Ba2PbRuO6 (space group I4/m), neutral O vacancy (6-fold site), 30-atom cell, from the pure elements by PBEsol -> defect formation enthalpy ΔHf 2.02 eV
CuIn (space group P63/mmc), neutral Cu on the In site, supercell of 24 atoms, under copper-rich conditions by MACE-MPA-0 (machine-learned potential) -> defect formation enthalpy ΔHf 0.64 eV